Computed values

1. monoclinic zirconium dioxide (P2$_{1}$/c), Al at the Zr position neighboring Ta at the Zr position, charge -1, spin 1/2, about C1 symmetry, nucleus: Ta with 7 O at 2.02 to 2.23 Å, part of the defect and with the most spin: DD-PBE0 on HSE06 geometries (remark: transition-metal guests' couplings missed their lab check; much of the isotropic part may be the PAW potential's error; the PAW potential made test molecules' isotropic parts too large; the orbital term is left out, and may be large; the isotropic part lacks core polarization) ¹⁸¹Ta isotropic hyperfine constant a -454 MHz